First-principles data

Sn3SiO8 (Immm), +0.75% biaxial strain in the (001) plane | revPBE | directionally averaged hole effective mass (harmonic mean) 1.457 m₀
Sb3AsSe3 (R3m), uniaxial [1-100] strain of +2.4%, laterally clamped | PBE+D3(BJ) (remark: doubtful) | directionally averaged hole effective mass (harmonic mean) 0.820 m₀
WSeTe (P-6m2), biaxially strained by +0.75% in the (0001) plane | rev-vdW-DF2 | directionally averaged hole effective mass (harmonic mean) 0.625 m₀ | E_strain 1.476 meV/atom | mean biaxial stress (tension positive) 1.353 GPa
BaPbTiSnO6 (P4/nmm) | GGA-PBE (remark: doubtful) | directionally averaged hole effective mass (harmonic mean) 1.501 m₀
SnSi3C4 (P-43m), +1.6% uniaxial strain along [111], other dimensions held | GGA-PBE | directionally averaged hole effective mass (harmonic mean) 0.616 m₀ | E_strain 3.973 meV/atom | uniaxial stress σ (positive in tension) 6.693 GPa
cubic perovskite lead metastannate (Pm-3m) | vdW-DF-C09 (remark: doubtful) | directionally averaged hole effective mass (harmonic mean) 1.553 m₀
GaAl2N3 (Cm), biaxially strained by +1.5% in the (010) plane | GGA-PBEsol | directionally averaged hole effective mass (harmonic mean) 0.696 m₀ | E_strain 5.869 meV/atom | mean biaxial stress (tension positive) 5.907 GPa
beta-magnesium arsenide, biaxially strained by +2% in the (10-10) plane | revTPSS | directionally averaged hole effective mass (harmonic mean) 0.192 m₀ | E_strain 4.404 meV/atom | mean biaxial stress (tension positive) 1.623 GPa
Ca2HfGeO6 (P4/mmm) | GGA-PBEsol (remark: doubtful) | directionally averaged hole effective mass (harmonic mean) 1.353 m₀
GeSi3O8 (Immm), sheared by +1.5% between the [010] and [001] axes | AM05 | directionally averaged hole effective mass (harmonic mean) 1.299 m₀
TiSiO4 (F-43m), +1.2% shear strain between [110] and [001] | GGA-PBE (remark: doubtful) | directionally averaged hole effective mass (harmonic mean) 1.670 m₀
WMo3S8 (P-6m2) | rSCAN | directionally averaged hole effective mass (harmonic mean) 0.768 m₀
Ca2PH (P-6m2), pressurized to 6 GPa | optB88-vdW | directionally averaged hole effective mass (harmonic mean) 1.094 m₀
Li8ZrO6 (R-3), pressurized to 9 GPa | GGA-PBEsol | directionally averaged hole effective mass (harmonic mean) 1.523 m₀
Ge2N2O (Imm2), uniaxially strained by +1.5% along [010] | PBEsol+D3(BJ) | directionally averaged hole effective mass (harmonic mean) 1.481 m₀ | E_strain 1.115 meV/atom | uniaxial stress σ (positive in tension) 1.949 GPa
HfSnTi2O8 (P2) | LDA (remark: doubtful) | directionally averaged hole effective mass (harmonic mean) 2.619 m₀